Calculated properties

HSE06 on r2SCAN geometries predicts that a Zn atom (bonded to 4 O; 2.14 Å from the defect) at an O vacancy (charge +2; the missing O was bonded to 1 In, 1 Ga and 1 Zn; nearest metals In at 1.8 Å, Zn at 2.1 Å, Ga at 2.5 Å, Zn at 2.8 Å and Zn at 3.1 Å) in low-density amorphous InGaZnO4 (5.24 g/cm³) (remark: such values missed their lab check; a learned potential made the glass; includes a lasting rearrangement of the glass) has a ⁶⁷Zn quadrupolar coupling constant C_Q of 37.0 MHz.